Calculated properties

gaseous MgCp(iPr) | PBE0-D3(BJ) | shortest Mg–C bond distance between the central atom and a ligand: 2.104 Å | largest Mg-C separation between central Mg and a ligand C: 2.326 Å | IAO charge on the central Mg: 1.53 e | Bader partial charge on the Mg centre: 1.60 e
gaseous Mg(allyl), name: (allyl)magnesium | ωB97X-D3(BJ) | min. Mg-C distance (centre to ligand): 2.271 Å | longest centre–ligand distance r_max(Mg–C): 2.285 Å